First-principles data

- MgCdZn2S4 (space group P3m1), 2 + 2 superlattice: DFT-LDA CBM effective mass 0.17 m_0
- Mg3SbAs (space group P2/c), 2 + 2 superlattice: DFT (PBEsol) CBM effective mass 0.22 m_0
- Sr2Ca2As2O (space group Cmm2), 2 + 2 superlattice: DFT (r2SCAN) CBM effective mass 0.30 m_0
- Cd₂Se₂TeZn (space group Imm2, #44): DFT (PBEsol) CBM effective mass 0.05 m_0